Calculated properties

Formula	Symmetry	Case	Method	Result	experimental value
Ca3FeRuO8	R3m	on the lattice of Ba3FeRuO8	HSE	calculated electronic band gap 0.00 eV	-
Nb	Fd-3m	-	GGA-PBEsol	K<sub>0</sub> 183 GPa	Nb (Im-3m): bulk modulus 175.7 GPa (isothermal, diamond anvil cell XRD)
intermetallic BaNiPb<sub>3</sub>	I4mm	-	GGA-PBEsol	lowest optical phonon frequency at Γ (imaginary shown as negative) 54.93 1/cm	-
C<sub>8</sub>H<sub>8</sub>O<sub>2</sub>Se<sub>2</sub>	P-1	-	rVV10	conduction-band effective mass 1.61 m_e	-